Calculated properties

Task: estimate the PBE+D3(BJ) result for MgO (P = 9 GPa).
Answer: calculated lowest direct band-gap energy E_dir 5.324 eV
Experiment gives MgO (magnesia, Fm-3m) at ambient pressure a band gap of 7.8 eV.

Q: What does PBEsol give for GaAl2PN2 (Cm)?
A: The ΘD (elastic) is 639.9 K.

Q: What does LAK give for Al4PN3 (R3m) (remark: doubtful: it includes the strain energy of another functional's geometry)?
A: The formation enthalpy is -1.09 eV per atom.

Task: estimate the EAM (force field) result for hcp Ag (P6_3/mmc) ((0001) biaxial strain, ε = +0.5%).
Answer: strain energy 0.511 meV/atom and avg. in-plane stress (+ = tension) 0.943 GPa